| Crystal | Case | Method | Result |
|---|---|---|---|
| gaseous ReO(OMe) | name: methoxooxorhenium | ωB97X-D3(BJ) | shortest Re-O distance (center to ligand) 1.679 Å; longest Re-O distance (center to ligand) 1.826 Å; O-Re-O angle 147 degrees |
| gaseous ReO3(OH) | - | PBE0-D3(BJ) | shortest Re-O distance (centre to ligand) 1.689 Å; longest Re-O distance (centre to ligand) 1.857 Å; intrinsic atomic orbital charge on the central Re 2.11 e; Bader charge on the central Re 2.95 e |
| gaseous ReO3Cl⁻ | doublet, anion of: chlorotrioxorhenium | ωB97X-D3(BJ) | shortest Re-O distance (center to ligand) 1.717 Å; longest Re-O distance (center to ligand) 1.760 Å; Re-Cl distance 2.340 Å; smallest Cl-Re-O angle 91 degrees; largest Cl-Re-O angle 113 degrees; smallest O-Re-O angle 110 degrees |